Simulation summary

Crystal  System  Theory  Remark  Log10 of the net rate per site in s⁻¹, ignoring competing reactions (150 °C)  Log10 of the net rate per site in s⁻¹, ignoring competing reactions (250 °C)  Log10 of the net rate per site in s⁻¹, ignoring competing reactions (350 °C)
methylated a-SiO₂ slab modeling SiOCH, bearing 2.8 Si-CH₃ groups and 1.4 OH groups per nm²  reaction O-H* + Ru(EtCp)2 → O-Ru(EtCp)* + EtCpH (Ru(EtCp)2 = bis(ethylcyclopentadienyl)ruthenium) at a full inhibitor layer of butyltrihydroxysilane (bound by Si(nBu)(OH)3 → SiC4H11O3* + H*; 2.8 per nm²), 1.45 nm² cell, gas at 10 Pa  transition-state theory on r²SCAN+rVV10  not checked against measurements; a higher saddle may lie on the way; a lower path may exist; one patch of a glass that a learned potential made; the slab may have a lower form; with estimated vibrations  -37.5  -30.6  -25.8